Calculated properties

According to r2SCAN meta-GGA, Ag1 Cs2 F6 Fe1 [Fm-3m] has a density of 5.23 g/cm³, an energy above competing phases of -32 meV/atom and a cohesive energy of 4.00 eV/atom. According to r2SCAN meta-GGA, Lu1 Ni2 Y1 [Pmc21] has a density of 8.22 g/cm³, an energy above competing phases of 5 meV/atom, a cohesive energy of 4.85 eV/atom and a states at Fermi level of 0.61 per eV per atom.